Simulation summary

Al2GaZr (P4/mmm, no. 123), Hf replacing Zr (Hf_Zr), sublattice concentration 1/8; MS-B86bl; density of states within about 0.4 eV of the Fermi energy: 0.434 states/eV per atom
RhSi3Y3 (P-1, no. 2), Bi replacing Si (Bi_Si) (next to 1 Rh, 1 Si and 7 Y), sublattice concentration 1/12; r2SCAN meta-GGA; density of states within about 0.4 eV of the Fermi energy: 0.518 states/eV per atom
CoLa2NNi (P4/mmm, no. 123), neutral Ni vacancy (V_Ni), calculated in a cell of 30 atoms; r2SCAN meta-GGA; density of states within about 0.4 eV of the Fermi energy: 0.624 states/eV per atom
ordered ZrTa0.5Nb0.5Te4 (P-3m1, no. 164), neutral Zr vacancy (V_Zr), calculated in a cell of 36 atoms; optB88-vdW; density of states within about 0.4 eV of the Fermi energy: 0.565 states/eV per atom
ZrCu4Al8 (C2/m), Zn substituting for Al (12-fold site), 1 in 16; DFT (PBEsol); density of states within about 0.4 eV of the Fermi energy: 0.315 states/eV per atom
UIr2Si2 (I4/mmm), neutral U vacancy, 30-atom cell; DFT-LDA; density of states within about 0.4 eV of the Fermi energy: 1.432 states/eV per atom; spin polarization P close to the Fermi level: 14.02 %; net spin magnetic moment per cell: 3.117 μ_B; largest local spin magnetic moment μ_spin: 1.650 μ_B
CN4Nb2Zr3 (Cm, no. 8); MS-B86bl; density of states within about 0.4 eV of the Fermi energy: 0.344 states/eV per atom
As2CoPd2Rh (P-4m2, no. 115), Zn replacing Pd (Zn_Pd), sublattice concentration 1/8; MS-B86bl; density of states within about 0.4 eV of the Fermi energy: 0.390 states/eV per atom